Simulation summary

formula, system, functional, remark, "E_t − E_v (+5/+4), a-In2O3 [eV]"
O-site C near the a-HfO2/a-In2O3 interface, "within non-crystalline In2O3, 6.4 Å from interface no. 1", TASK, one site in one model; a metastable level in HSE06; the glass itself may hold the carrier; includes a wider rearrangement of the stack; an unsure charge correction; the same calculation in HSE06 missed its lab check, 0.73